Calculated properties

compound & system & method & remark & result \\
\hline
amorphous In-Ga-Zn oxide (In:Ga:Zn = 3:2:1) & O atom (bonded to 3 In and 1 Zn at 2.04 to 2.30 Å), defect-free, quenched sample 3 & r²SCAN with semicore states & such values missed their lab check; a learned potential made the glass & ¹⁷O NMR quadrupolar coupling parameter C_Q -2.28 MHz \\
non-crystalline Ga-Zn oxide of metal composition Ga:Zn = 1:1 & O atom (bonded to 2 Ga and 1 Zn; 3.90 Å from the defect) at an O vacancy holding one H (charge +1; as H on metal; the missing O was bonded to 2 Ga and 1 Zn; nearest metals Zn at 1.9 Å, Ga at 2.0 Å, Ga at 3.1 Å, Zn at 3.3 Å and Zn at 3.5 Å) & LAK on r²SCAN geometries & such values missed their lab check; a learned potential made the glass & ¹⁷O NMR quadrupolar coupling parameter C_Q 4.61 MHz \\
non-crystalline In-Ga oxide of metal composition In:Ga = 2:1 & O atom (bonded to 3 In and 1 Ga; 3.46 Å from the defect) at an O vacancy with one H 4.1 Å away (charge -1; as H on metal; the missing O was bonded to 1 In and 2 Ga; the metals nearest to the vacant site are In at 1.6 Å, In at 1.6 Å, In at 2.9 Å, In at 3.2 Å and Ga at 3.5 Å) & HSE06 on r²SCAN geometries & such values missed their lab check; a learned potential made the glass; metals trap two of the electrons, and in HSE06 such forms are almost never as stable as charge +1 & ¹⁷O NMR quadrupolar coupling parameter C_Q -2.93 MHz \\
non-crystalline In-Ga oxide of metal composition In:Ga = 1:5 & O atom (bonded to 3 Ga; 3.82 Å from the defect) at an O vacancy holding one H (charge +1; as H on metal; the missing O was bonded to 3 Ga; nearest metals Ga at 1.8 Å, Ga at 1.9 Å, Ga at 2.2 Å, Ga at 3.6 Å and Ga at 3.8 Å) & HSE06 on r²SCAN geometries & such values missed their lab check; a learned potential made the glass & ¹⁷O NMR quadrupolar coupling parameter C_Q 5.48 MHz \\
non-crystalline In-Zn oxide of metal composition In:Zn = 5:1 & O atom (bonded to 3 In and 1 Zn; to 4 In without the defect; 3.18 Å from the defect) at interstitial H (charge -1; as H on metal; nearest metals In at 1.9 Å, In at 1.9 Å, In at 3.2 Å, In at 3.2 Å and In at 3.5 Å) & HSE06 on r²SCAN geometries & such values missed their lab check; a learned potential made the glass; usually not the lowest form at this charge; includes a lasting rearrangement of the glass & ¹⁷O NMR quadrupolar coupling parameter C_Q 3.57 MHz \\
amorphous Ga$_2$O$_3$ (a-Ga$_2$O$_3$) & O atom (bonded to 3 Ga; 3.34 Å from the defect) at interstitial H (charge +1; as a hydroxyl; nearest metals Ga at 2.3 Å, Ga at 2.4 Å, Ga at 2.7 Å, Ga at 2.7 Å and Ga at 3.0 Å) & r2SCAN meta-GGA & such values missed their lab check; a learned potential made the glass & ¹⁷O NMR quadrupolar coupling parameter C_Q 5.63 MHz; EFG tensor asymmetry 0.52 \\
non-crystalline In–Ga–Zn oxide with [In]:[Ga]:[Zn] = 5:1:6 & O atom (bonded to 4 Zn; 2.63 Å from the defect) at interstitial H (charge -1; as H on metal; nearest metals Zn at 1.7 Å, Zn at 1.9 Å, In at 2.3 Å, Zn at 2.5 Å and Zn at 3.1 Å) & r2SCAN meta-GGA & such values missed their lab check; a learned potential made the glass; usually not the lowest form at this charge; includes a lasting rearrangement of the glass & ¹⁷O NMR quadrupolar coupling parameter C_Q 1.86 MHz; EFG tensor asymmetry 0.41 \\
non-crystalline In–Ga–Zn oxide with [In]:[Ga]:[Zn] = 2:3:1 & O atom (bonded to 1 In and 2 Ga at 1.81 to 2.06 Å), defect-free quenched configuration #3 & LAK on r²SCAN geometries & such values missed their lab check; a learned potential made the glass & ¹⁷O NMR quadrupolar coupling parameter C_Q 5.70 MHz \\
amorphous In-Zn oxide (In:Zn = 2:1) & O atom (bonded to 2 In and 2 Zn; 3.67 Å from the defect) at an O vacancy holding one H (charge +1; as H on metal; the missing O was bonded to 3 In and 1 Zn; nearest metals In at 2.3 Å, In at 2.4 Å, In at 2.4 Å, Zn at 2.7 Å and In at 2.9 Å) & HSE06 on r²SCAN geometries & such values missed their lab check; a learned potential made the glass; the structure isn't a minimum in HSE06; includes a lasting rearrangement of the glass & ¹⁷O NMR quadrupolar coupling parameter C_Q 2.65 MHz \\
amorphous In$_2$O$_3$ (a-In$_2$O$_3$) & O atom (bonded to 4 In; 2.92 Å from the defect) at interstitial H (charge -1; as H on metal; nearest metals In at 1.8 Å, In at 2.0 Å, In at 3.1 Å, In at 3.2 Å and In at 3.2 Å) & HSE06 on r²SCAN geometries & such values missed their lab check; a learned potential made the glass; usually not the lowest form at this charge & ¹⁷O NMR quadrupolar coupling parameter C_Q 1.96 MHz \\
amorphous InGaZnO4 (cooled at 3 K/ps) & O atom (bonded to 3 In at 2.08 to 2.13 Å), defect-free, quenched sample 6 & LAK on r²SCAN geometries & such values missed their lab check; a learned potential made the glass & ¹⁷O NMR quadrupolar coupling parameter C_Q 4.11 MHz \\
non-crystalline Ga-Zn oxide of metal composition Ga:Zn = 5:1 & O atom (bonded to 2 Ga and 1 Zn at 1.84 to 1.92 Å), defect-free quenched configuration #4 & r²SCAN with semicore states & such values missed their lab check; a learned potential made the glass & ¹⁷O NMR quadrupolar coupling parameter C_Q 5.81 MHz \\
non-crystalline In–Ga–Zn oxide with [In]:[Ga]:[Zn] = 1:3:6 & O atom (bonded to 1 Ga and 3 Zn; 3.95 Å from the defect) at an O vacancy with one H 4.0 Å away (charge -1; as H on metal; the missing O was bonded to 2 Ga and 2 Zn; the metals nearest to the vacant site are Ga at 1.3 Å, Zn at 1.8 Å, Zn at 2.0 Å, Zn at 3.1 Å and Ga at 3.6 Å) & LAK on r²SCAN geometries & such values missed their lab check; a learned potential made the glass; metals trap two of the electrons, and in HSE06 such forms are almost never as stable as charge +1; includes a lasting rearrangement of the glass & ¹⁷O NMR quadrupolar coupling parameter C_Q -2.47 MHz \\
non-crystalline In-Ga oxide of metal composition In:Ga = 3:1 & O atom (bonded to 4 In at 2.11 to 2.25 Å), defect-free quenched configuration #7 & LAK on r²SCAN geometries & such values missed their lab check; a learned potential made the glass & ¹⁷O NMR quadrupolar coupling parameter C_Q 3.40 MHz \\
non-crystalline Ga-Zn oxide of metal composition Ga:Zn = 1:5 & O atom (bonded to 4 Zn; 2.10 Å from the defect) at interstitial H (charge -1; as a hydroxyl; nearest metals Zn at 2.4 Å, Zn at 2.5 Å, Zn at 2.6 Å, Zn at 2.6 Å and Zn at 2.8 Å) & r2SCAN meta-GGA & such values missed their lab check; a learned potential made the glass; it may ionize in a larger cell; metals trap two of the electrons, and in HSE06 such forms are almost never as stable as charge +1; includes a lasting rearrangement of the glass & ¹⁷O NMR quadrupolar coupling parameter C_Q -1.20 MHz; EFG tensor asymmetry 0.85 \\
amorphous In-Ga-Zn oxide (In:Ga:Zn = 1:2:1) & O atom (bonded to 3 Ga and 1 Zn at 1.85 to 2.36 Å), defect-free, quenched sample 7 & LAK on r²SCAN geometries & such values missed their lab check; a learned potential made the glass & ¹⁷O NMR quadrupolar coupling parameter C_Q 2.57 MHz \\